DFT results

With HSE, we obtain for N on O's site near the interface of amorphous Al2O3 on amorphous InGa3Zn2O8 (6.3 Å into the amorphous InGa3Zn2O8 from interface 1, at a site bonded to 1 Ga + 2 In + 1 Zn) (remark: one site in one model; a metastable level; the glass itself may hold the carrier; includes a wider rearrangement of the stack; a lower state of another sort isn't counted; not converged with the cell's size; an unsure charge correction; this method missed its lab check; includes rebonding) a vertical level above valence band of amorphous InGa3Zn2O8 (charge +5 to +4) of 2.91 eV, a relaxation energy after the vertical transition (charge +5 to +4) of 0.67 eV and a mass-weighted displacement ΔQ between the charge states (+5/+4) of 19.0 amu^½ Å. With HSE, we obtain for near-interface N_O in an a-HfO2/a-InGa3Zn2O8 stack (0.6 Å into the amorphous InGa3Zn2O8 from interface 1, at a site bonded to 1 Ga + 1 Hf + 1 Zn) (remark: one site in one model; the glass itself may hold the carrier; includes a wider rearrangement of the stack; not converged with the cell's size; this method missed its lab check; includes rebonding) a vertical level above valence band of amorphous InGa3Zn2O8 (charge +2 to +3) of 0.43 eV, a relaxation energy after the vertical transition (charge +2 to +3) of 2.04 eV and a mass-weighted displacement ΔQ between the charge states (+3/+2) of 16.0 amu^½ Å.